crystal & space group & system & theory & remark & net magnetization [μB/atom] \\
\hline
Mn2AuC & R-3m & (11-20) surface, 5.8 Å film & r²SCAN & - & 1.6 \\
Cu₃NiCo₃(112̄0) surface & R3m, rhombohedral & 6.2 Å thick film & PBEsol & - & 0.8 \\
Ti5Zn4Al & P4/mmm & (110) surface, 5.9 Å film & HSE06 & doubtful & 0.7 \\
ReRb₂I₆ & Fm3̄m, cubic & - & HSE12 & not the ground state & 0.3 \\